We ran r2SCAN+rVV10 on the band of the antisymmetric N-H stretch of weakly hydrogen-bonded NH2 bonded to Si (one mode per cell) at the reacting site before the step N-H* + SiMe3(NMe2) → N-SiMe3* + HNMe2 on α-cristobalite SiO2(101) with 4.9 NH2 per nm² (1.6 nm² cell) (remark: such values missed their lab check in r2SCAN+rVV10; one of several forms of this termination; rough for a hydrogen-bonded group) and found that its anharmonic vibrational frequency in the Morse approximation is 3452 cm^-1.
When the band of the O-H stretch of weakly hydrogen-bonded OH bonded to Hf (the higher in wavenumber of 2 such; one mode per cell) at the reacting site after the step O-H* + HfI4 → O-HfI3* + HI on hydroxylated (-111)-oriented monoclinic HfO$_2$ surface with 2.3 × 10¹⁴ terminal and 2.3 × 10¹⁴ bridging OH per cm² (1.3 nm² cell) is calculated with r2SCAN+rVV10 (remark: such values missed their lab check in r2SCAN+rVV10; the product may have lower forms; rough for a hydrogen-bonded group), the anharmonic vibrational frequency in the Morse approximation is 3561 cm^-1.
When the band of the N-H stretch of hydrogen-bonded NH2 bonded to two Si (the lower in wavenumber of 2 such; one mode per cell) at the reacting site before the step N-MoCl4* + NH3 → N-MoCl3(NH2)* + HCl (earlier: MoCl5 binds at N-H and loses Cl as HCl; one surface proton had also moved) on β-Si$_3$N$_4$(0001) with NH$_2$ and NH coverages of 6.0 and 6.0 nm⁻² (1.5 nm² cell) is calculated with r2SCAN+rVV10 (remark: such values missed their lab check in r2SCAN+rVV10; rough for a hydrogen-bonded group), the anharmonic vibrational frequency in the Morse approximation is 2669 cm^-1.
We ran r2SCAN+rVV10 on the band of the O-H stretch of hydrogen-bonded OH bonded to Ga (one mode per cell) on GaN(0001) with 0.75 ML OH and 0.25 ML H$_2$O on the top-layer Ga atoms (1.0 nm² cell) (remark: the slab has an unscreened polarization field; rough for a hydrogen-bonded group) and found that its anharmonic vibrational frequency in the Morse approximation is 3439 cm^-1.
We ran r2SCAN+rVV10 on the band of the symmetric N-H stretch of weakly hydrogen-bonded NH2 bonded to Al and Hf (one mode per cell) at the reacting site after the step N-H* + Hf(NEtMe)4 → N-Hf(NEtMe)3* + HNEtMe on (NH$_2$ + H)/AlN(10-10) at full coverage (one NH$_2$ atop each surface Al, one H atop each surface N) (0.9 nm² cell) (remark: noisy force constants; the product may have lower forms; rough for a hydrogen-bonded group) and found that its anharmonic vibrational frequency in the Morse approximation is 3194 cm^-1.
We ran r2SCAN+rVV10 on the band of the O-H stretch of hydrogen-bonded OH bonded to two Al (one mode per cell) at the reacting site after the step O-MoF5* + H2O → O-MoF4(OH)* + HF (earlier: MoF6 binds at O-H and loses F as HF) on hydroxylated α-Al$_2$O$_3$(0001) slab bearing 15.3 bridging OH per square nanometer of surface (1.4 nm² cell) (remark: such values missed their lab check in r2SCAN+rVV10; the product may have lower forms; rough for a hydrogen-bonded group) and found that its anharmonic vibrational frequency in the Morse approximation is 3537 cm^-1.